First-principles data

Within PET-MAD-S 1.6 (machine-learned potential), full-Heusler GeRu2Ti (under +3.6% shear between [110] and [001]) is found to have an energy relative to the unstrained structure of 5.792 meV per atom and a τ of 3.707 GPa. Within r2SCAN meta-GGA, Cd6ZrO8 in Fm-3m is found to have a mass density of 7.157 g/cm³, a ⟨dNN⟩ of 2.239 Å, a lattice parameter a of 9.395 Å and an average distance from the Cd site to its 6 nearest neighbors of 2.357 Å. Within SOGGA, rhombohedral CaHfN2 in No. 166 is found to have a V/N of 12.7 A^3/atom. rhombohedral As4Ga7Sb3 in No. 160 was studied in DFT (PBEsol), where its ΔEf equals -0.20 eV/atom.